## α-GaO(OH)
r²SCAN+rVV10 results
shear modulus: 85 GPa
Young's modulus: 214 GPa

## cubic HfNi₅ (F4̄3m)
r2SCAN results
average volume per atom: 12.1 A^3/atom

## monoclinic GaV₃O₉ (C2/c)
r²SCAN+U results
crystal density: 3.12 g/cm³
energy above the convex hull of competing phases: 7 meV atom⁻¹

## Mg3V2O8 (Cmce)
r²SCAN, of the electrons alone, at long wavelengths results
double refraction: 0.027
refr. index: 1.886

## TaBSe (R-3m), scheme: MBD-FI, parts: layers
HSE06+TS (on r²SCAN+D4's structures) results
HSE06+TS exfoliation energy: 42.8 meV Å⁻²

## V2O5 (Pnma), Cr on V's site
r²SCAN+rVV10, against HSE06's band edges results
position of the defect's donor level below E_CBM: 1.92 eV
EA − EV: 3.40 eV
energy separation between the deepest defect level and the nearest band edge: 1.64 eV

## tetragonal CaMnCl₄ (I4₁/a)
r²SCAN+U+rVV10 results
elongation of the Wulff polyhedron: 1
equilibrium morphology flatness: 1.213
⟨γ⟩_Wulff: 0.38 J m⁻²
E_form (5 nm NP): -2.079 eV per atom
equilibrium crystal shape (ECS) sphericity Ψ: 0.95

## monoclinic CaRh₃ (C2/m)
r2SCAN results
mean energy for a set of vacant lattice sites: 1.42 eV

## tetragonal Pd₅PbSe₂(001) (I4/mmm)
r²SCAN+rVV10 results
electron work function: 4.97 eV

## tetragonal MgBeSn₂P₄ (I4̄), Al interstitial (Alᵢ)
the study of a defect (r²SCAN, against HSE06's band edges) results
defect formation energy E_f (EF at midgap, most favorable chemical potentials): 3.46 eV
ΔEf of the interstitial (EF at mid-gap, μ of the pure element): 2.19 eV

## orthorhombic Pm₃Au₅(110) (Cmcm)
the study of adsorption in HSE06+D4 (starting from r²SCAN's structures) results
hydrogen adsorption energy E_ads at the HSE06-D4 level: -0.323 eV
ΔE_ads(CO) at the HSE06-D4 level: -0.65 eV
HSE06-D4 adsorption energy of H relative to that of CO: 0.33 eV

## monoclinic Ag₅Ga (C2/m)
r²SCAN+rVV10 results
magnetic moment: 0.00 μ_B/atom

## orthorhombic GeSe₂ (Fdd2), Bi dopant on a Ge site (Bi_Ge)
the study of a defect (r²SCAN+rVV10, against HSE06's band edges, with one trapped carrier's self-interaction removed) results
defect formation energy E_f (EF at midgap, most favorable chemical potentials): 0.91 eV

## Rh6CuIn3Ga2 (Cmmm)
r2SCAN results
average volume per atom: 14.9 A^3/atom

## jagüéite (Cu₂Pd₃Se₄)
PBEsol results
shear modulus: 30 GPa
Young's modulus: 82 GPa

## tetragonal Hf₅Re₄Cu (P4/mmm)
r2SCAN results
ΔHf: -0.33 eV per atom